Simulation summary

[DFT-PBEsol] InAlO3 (R3m): shear modulus (Hill average) = 88.57 GPa, Young's modulus (Hill average) = 231.1 GPa, elastic constant C11 = 302.9 GPa, elastic constant C12 = 156.4 GPa, elastic constant C13 = 132.1 GPa
[DFT-PBEsol] SrMg2Al2 (I4/mmm), on the lattice of SrMg2In2: mean distance to the nearest neighbour = 3.024 Å, mean distance from the Al site to its 4 nearest neighbours = 2.871 Å
[PET-OMat-S (machine-learned potential)] TiTaSi2 (Pmc21): energy of formation = -0.62 eV/atom
[DFT-PBEsol] TiNb₂CN₂ (P-3m1, trigonal): energy of formation = -1.25 eV/atom